Computed values

Within r²SCAN, a complex of beryllium on the aluminum site and boron on the aluminum site (Be_Al–B_Al) in aluminium nitride (AlN) (defect charge -1, C1 point symmetry) is found to have a mean B–N distance (defect B to 2 N neighbours) of 1.646 angstrom, a mean Be–N distance (defect Be to 2 N neighbours) of 1.797 angstrom and a net μ_spin of 0 μB.

Within HSE, palladium on the zinc site (Pd_Zn) in zinc monoxide (ZnO) is found to have a zero-phonon line for electron capture in charge state +1 of 1.34 eV, a lattice reorganization energy λ (e⁻ capture, initial q = +1) of 0.77 eV, a ⟨ħω⟩ (e⁻ capture, initial q = +1) of 65 meV, a lower-bound Huang-Rhys factor for capture of an electron by the defect with charge +1 of 11.9 and a classical barrier height Eb for radiationless electron capture at defect charge +1 of 0.10 eV.

Within rev-vdW-DF2, the reaction WBr2* + H* → WBr* + HBr* on W(110) (remark: this method missed its lab check; probably too high; only an estimate, as no saddle converged) is found to have an activation barrier with respect to the separately adsorbed reactants of 3.06 eV.

Within harmonic transition-state theory on r2SCAN+rVV10//rev-vdW-DF2, the Langmuir–Hinshelwood step MoO2Cl2* + H* → MoO2Cl* + HCl* on the (321) surface of Mo precovered with 10.8 H per nm² (1.11 nm² of surface per periodic cell) (remark: the same calculation in rev-vdW-DF2 missed its lab check on clean surfaces' barriers; a pose with a barely broken bond is lower; an adsorbed state may be short-lived; it may split as it lands; the layer rearranges into a higher form than its reference, and a lower one may exist; only an estimate, as no saddle converged; may be too fast, as any rise to the separated fragments isn't counted) is found to have a log10 of the forward rate constant in s⁻¹ at 200 °C, per site at unit coverages of -8.6, a log10 of the forward rate constant in s⁻¹ at 300 °C, per site at unit coverages of -4.6 and a log10 of the forward rate constant in s⁻¹ at 400 °C, per site at unit coverages of -1.8.

Within r2SCAN+rVV10//rev-vdW-DF2, CHNH adsorbed on Si-terminated TaSi2(10-12) (remark: the same calculation in rev-vdW-DF2 missed its lab check) is found to have a ΔEf (vs. CH4(g), NH3(g), H2(g)) of 1.00 eV.

Within HSE06-D3(BJ) on r2SCAN+rVV10 geometries, a parallel bilayer of BN in Ab Bc stacking (at -2% biaxial strain, sites lettered from the bottom, anions in capitals) (remark: not checked against measurements) is found to have an electrostatic potential jump from the vacuum below to the vacuum above of 98.7 mV.

Within r²SCAN, oxygen at an interstitial site (O_i) in tantalum heminitride (Ta2N) (P-31m) (most favorable position, O surrounded by 6 Ta and 2 N atoms) is found to have a closest O-Ta contact of 2.20 angstrom, a closest O-N contact of 2.56 angstrom and a distance between the O atom and the closest Ta site of the perfect lattice of 2.14 angstrom.

perovskite (SrTiO3)_4 containing 1 Sr-site La and 1 Ti-site Al (lowest in energy of the configurations sampled, (001) film biaxially strained by 0%, P1 structure, pseudocubic setting a ≤ b) was studied in PBEsol on r2SCAN+rVV10 geometries (remark: this method missed its lab check; for one orientation of the dopants), where its electronic dielectric constant along a equals 5.65, its b-axis optical permittivity equals 5.77 and its c-axis electronic dielectric constant equals 5.74.

Within r2SCAN (VASP), P-site Se at the (111) ISF in gallium monophosphide (GaP) (F-43m) (q = +1) is found to have a net atomic charge of Se from Bader analysis, site nearest the fault plane of -0.8 e, a distance from Se on the site closest to the fault plane to its nearest Ga neighbor of 2.532 angstrom, a Se off-site displacement (site nearest the fault plane) of 0.00 angstrom, a selenium Bader net charge away from the fault (bulk-like site) of -0.7 e, a shortest Se–Ga bond length far from the fault of 2.529 angstrom and an off-site shift Δr(Se) at a site remote from the fault of 0.00 angstrom.

Within ωB97X-D3(BJ), the transition state of the gas-phase reaction CoCp(CO)2 + Si(OH)(NH2)3 → Co(OSi(NH2)3)(CO)2 + CpH (triplet path; second reactant: a molecular model of a silanol on nitride; surface modeled: silicon nitride) (remark: another of the model's groups binds in the highest saddle, which may lie too low) is found to have a H···C separation in the nascent bond of 1.33 angstrom and a Mayer bond order (MBO) of the H–C bond being formed of 0.56.

The band of the bend of CH bonded to two C and Hf (mixed with the C-C stretch of CH bonded to two C and Hf; the 3rd highest in wavenumber of 5 such; 6 modes per cell) at the reacting site after the step N-H* + Hf(MeCp)2Me(OMe) → N-Hf(MeCp)2(OMe)* + CH4 on β-Si3N4(0001) with 6.0 NH2 and 6.0 NH per nm² (1.5 nm² cell) was studied in r2SCAN+rVV10 (remark: the product may have lower forms), where its relative contribution of the named vibration to the band equals 61 %.

an adatom of Mo on free-standing monolayer MoS2 (2H) under 2% biaxial tension was studied in HSE (remark: the same atoms are lower as another defect; not checked against measurements), where its binding energy of the free neutral atom to the sheet (positive if bound) equals 0.93 eV.

CoH* + * → Co* + H* on Si-terminated CoSi2(111), with * a surface site was studied in harmonic transition-state theory on rev-vdW-DF2 (remark: this method missed its lab check on barriers), where its base-10 logarithm of the forward reaction rate constant in s⁻¹ at 200 °C equals 11.3, its base-10 logarithm of the forward reaction rate constant in s⁻¹ at 300 °C equals 11.6, its base-10 logarithm of the forward reaction rate constant in s⁻¹ at 400 °C equals 11.9 and its log10 of the reverse rate constant in s⁻¹ at 300 °C, per site at unit coverages equals 11.0.

An O atom (neighbours Zn at 1.93 Å (which has 3 O), Zn at 1.94 Å (4 O), Zn at 2.04 Å (4 O), Zn at 2.10 Å (4 O); 2.91 Å from the defect) at an O vacancy (charge +1; the missing O was bonded to 4 Zn; nearest metals Zn at 1.5 Å, Zn at 2.0 Å, Zn at 2.0 Å, Zn at 2.9 Å and Zn at 3.5 Å) in amorphous Ga-Zn-O with Ga:Zn = 1:5 was studied in r²SCAN (remark: not checked against measurements; a learned potential made the glass; this form is never the stable one in HSE06), where its isotropic ¹⁷O hyperfine constant a_iso equals -32.7 MHz, its principal ¹⁷O hyperfine coupling constant of smallest magnitude equals -22.6 MHz, its principal ¹⁷O hyperfine coupling constant of intermediate magnitude equals -22.7 MHz and its ¹⁷O hyperfine principal value (largest in magnitude) equals -52.7 MHz.

A surface Ti atom (bonded to 5 N, and to Cl of the adsorbate; 0.1 Å below the adsorbate-free surface's top heavy atom; one of 2 alike) beside reacted SiH2Cl2 (split into ClH2Si (on Ti) and Cl (on Ti)) on pristine TiN (100) facet (surface concentration Γ = 0.86 nm⁻²) was studied in PBEsol ΔSCF on r2SCAN+rVV10 geometries (remark: its lab check passed, but had no case like this; its calibration, in a metal, may not carry over; other products may be lower), where its Ti 2p3/2 core-level binding energy relative to EF (calibrated against one experimental peak) equals 454.95 eV.

An In atom (bonded to 5 O; 3.34 Å from the defect) at interstitial H (charge -1; as H on metal; nearest metals Ga at 1.6 Å, Zn at 2.4 Å, In at 2.7 Å, In at 3.3 Å and In at 3.3 Å) in amorphous 2:1:1 indium-gallium-zinc oxide was studied in r²SCAN (remark: not checked against measurements; a learned potential made the glass; usually not the lowest form at this charge; without the cell's charged background, about 0.2 eV higher per unit of positive charge; with the core hole its sign may differ), where its initial-state In 1s core-level binding energy shift relative to the In average in the defect-free film equals -0.12 eV and its initial-state ΔBE(In 1s) vs. the same atom without the defect equals -0.06 eV.

the gas-phase reaction SbH2(NHMe) → SbH2 + NHMe was studied in a collision-limit estimate on r2SCAN-D4//PBE0-D3(BJ) (remark: not checked against measurements), where its upper-limit estimate of log10(k∞ / s⁻¹) at T = 200 °C equals -4.5, its upper-limit estimate of log10(k∞ / s⁻¹) at T = 300 °C equals -0.6 and its upper-limit estimate of log10(k∞ / s⁻¹) at T = 400 °C equals 2.2.

adsorbed Ni cluster of size n = 6 on Rh(111) (no reaction with the surface) was studied in GGA-PBEsol (remark: the same calculation in r2SCAN+rVV10 missed its lab check; the program warned about an electronic state), where its energy of the heaped or upright form less the flat-lying form equals 1.13 eV.

The band of the C-C stretch of CH bonded to two C and Ru (mixed with the bend of CH bonded to two C and Ru; the lower in wavenumber of 2 such; 2 modes per cell) at the reacting site after the step O-H* + Ru(EtCp)(dmpd) → O-Ru(EtCp)* + Hdmpd (dmpd = 2,4-dimethylpentadienyl) on hydroxylated (101) face of α-cristobalite SiO2 with 4.9 OH nm⁻² present as single silanols (cell covering 1.6 square nanometres) was studied in r2SCAN+rVV10 (remark: such values missed their lab check in r2SCAN+rVV10; the product may have lower forms), where its intensity-weighted band centre (harmonic) equals 1386 cm^-1.

Within r2SCAN on HSE06 geometries, a complex of chromium at an interstitial site and substitutional aluminum (Cr_i–Al_Si) in elemental silicon (Si) (charge +1, spin 2, about Cs symmetry, nucleus: Si with 4 Si at 2.33 to 2.36 Å, 4.88 Å from the atom with the most spin) (remark: the isotropic part lacks core polarization) is found to have a ²⁹Si isotropic hyperfine coupling constant of -7.07 MHz and an anisotropic HF interaction constant b for ²⁹Si (defined by A∥ = a + 2b) of -0.68 MHz.

An O atom (neighbours In at 2.09 Å (which has 5 O), In at 2.21 Å (6 O), In at 2.22 Å (6 O), In at 2.45 Å (6 O)) in amorphous InGaZnO4 of low density (5.53 g/cm³) (defect-free, quenched sample 2, 1 eV broadening, energy scale calibrated to ZnO's measured peak) was studied in LAK with a full core hole on r2SCAN geometries (remark: not checked against measurements; a learned potential made the glass), where its oxygen K-edge photoabsorption cross section at peak 1 of 3 equals 0.94 Mb, its O K-edge XANES peak height (absolute cross section, 2nd of 3 peaks) equals 0.76 Mb and its O K-edge NEXAFS cross section at the 3rd of 3 maxima equals 0.35 Mb.

clean, step-free C40 VSi2(10-11) surface terminated by Si (termination whose top layer sits 0.52 Å above the next (Si/V) layer, primitive surface unit cell) was studied in r²SCAN, where its Δd12 equals 1.6 %.

Hf0.5Zr0.5O2:La (12.5 cat%) in the monoclinic P21/c phase with compensating V_O on 3.12% of sites (in-plane cell vectors of the polar phase's (001) plane scaled by -2% biaxial strain, own orientation of lowest energy, one special quasi-random Hf14Zr14La4O62 cell) was studied in r2SCAN+rVV10 (remark: not checked against measurements), where its smallest pseudocubic lattice constant equals 5.009 angstrom, its intermediate-length cell edge in the pseudocubic setting equals 5.182 angstrom and its longest cell edge in the pseudocubic setting equals 5.435 angstrom.

(cyclopentadienyl)tris(dimethylamido)hafnium adsorbed on a full inhibitor layer of methanesulfonic acid (bound by MeSO3H → CH3SO3* + ½ H2; 5.4 per nm²), less one molecule per cell, on bare Cu(111) surface (cell footprint 1.48 nm²) was studied in rev-vdW-DF2//r2SCAN+rVV10 (remark: not checked against measurements; the reference layer relaxed to a lower form), where its molecular ΔE_ads (negative for binding) equals -0.72 eV.

Within ωB97X-D3(BJ), gaseous ZrF4(C2H4) (name: (ethylene)tetrafluorozirconium) is found to have a distance from the Zr centre to the nearest ligand F atom of 1.899 angstrom, a longest center-to-ligand Zr–F distance of 1.912 angstrom, a Zr–C interatomic distance (central atom to ligand) of 2.982 angstrom, a smallest C2H4-Zr-F angle of 75 degrees, a largest C2H4-Zr-F angle of 176 degrees and a smallest F–Zr–F valence angle of 101 °.

Within transition-state theory on HSE06-D3(BJ)//r2SCAN+rVV10 with a ωB97M-V cluster correction, the reaction SiHCl3(g) → SiHCl2* + Cl* (dissociative adsorption; SiHCl2 goes to the Ge atom and Cl to the Si atom) at two bonded surface atoms (bare Si and bare Ge) on H-terminated Si(110) except at the reaction site (cell cross-section 1.25 nm² parallel to the surface) (remark: r2SCAN+rVV10 missed its lab check on barriers) is found to have a log10 of the rate constant in s⁻¹ from the adsorbed state at 800 °C of 10.1 and a log10 of the rate constant in s⁻¹ from the adsorbed state at 1000 °C of 10.3.

Within r²SCAN, an In atom (bonded to 5 O; 2.71 Å from the defect) at interstitial H (charge -1; as a hydroxyl; nearest metals In at 2.6 Å, In at 2.7 Å, In at 2.7 Å, In at 2.8 Å and In at 2.9 Å) in amorphous 10:1:1 indium-gallium-zinc oxide (remark: not checked against measurements; a learned potential made the glass; it may ionize in a larger cell; metals trap two of the electrons, and in HSE06 such forms are almost never as stable as charge +1; without the cell's charged background, about 0.2 eV higher per unit of positive charge; with the core hole its sign may differ) is found to have an initial-state In 1s core-level binding energy shift relative to the In average in the defect-free film of 0.42 eV and an initial-state ΔBE(In 1s) vs. the same atom without the defect of 0.60 eV.

w-GaN:In with In at 4.17% of cation sites (fully relaxed, single Ga46In2N48 SQS, single domain) was studied in GGA-PBEsol (remark: not checked against measurements), where its piezoelectric modulus e33 equals 0.77 C/m², its piezoelectric modulus e31 equals -0.44 C/m², its piezoelectric modulus e15 equals -0.30 C/m² and its e31,f piezoelectric coefficient of a substrate-clamped film equals -0.63 C/m².

Nitrogen on the oxygen site (N_O) in monoclinic zirconium(IV) oxide (P2_1/c) (charge 0, spin 1/2, on the O site with 3 Zr at a mean 2.09 Å, about C1 symmetry, nucleus: O with 3 Zr at 2.04 to 2.17 Å, 2.79 Å from the atom with the most spin) was studied in r2SCAN on HSE06 geometries (remark: this charge is never the stable one; in a test radical the isotropic part was over 25% off the all-electron value), where its ¹⁷O isotropic hyperfine coupling constant equals -13.3 MHz and its uniaxial hyperfine constant b of the oxygen-17 nucleus (A∥ = a + 2b) equals -6.48 MHz.

Pt2Mo (Immm) (r2SCAN-optimized geometry with lattice parameters a < b < c) was studied in r2SCAN with spin–orbit coupling + Boltzmann transport with a constant mean free path (remark: not checked against measurements; the lattice has imaginary phonons at 295 K in one or more functionals), where its orbital MR (B ⊥ I, Bλ = 100 T nm, three-axis average) equals 0.59 %, its orbital MR (B ⊥ I, Bλ = 1000 T nm, three-axis average) equals 25 %, its longitudinal orbital MR (three-axis average, field × mean free path = 100 T nm) equals 0.34 % and its longitudinal orbital MR (three-axis average, field × mean free path = 1000 T nm) equals 13 %.

Within PW6B95-D3(BJ)//ωB97X-D3(BJ), the gas-phase ligand-exchange reaction Rh(CH2CHCH2)3 + Al(CH3)3 → Rh(CH2CHCH2)2(CH3) + Al(CH2CHCH2)(CH3)2 (remark: not checked against measurements; the saddle lies below the separated products; part of the path wasn't followed, so the barrier may be higher; a lower saddle may exist) is found to have a Δ‡H at 298 K (singlet PES, referenced to separated reactants) of 46.0 kJ/mol.

A surface Al atom (bonded to 5 O; 1.4 Å below the adsorbate-free surface's top heavy atom) beside the adsorbed product of the step OH* + EtSH → SEt* + H2O on hydroxylated (0001) surface of α-Al2O3 with a bridging OH density of 15.3 nm⁻² (surface concentration Γ = 0.73 nm⁻²) was studied in PBEsol ΔSCF on r2SCAN+rVV10 geometries (remark: its lab check passed, but had no case like this; the product may have lower forms), where its Al 2p3/2 chemical shift referenced to the substrate's own Al 2p3/2 line equals 0.42 eV.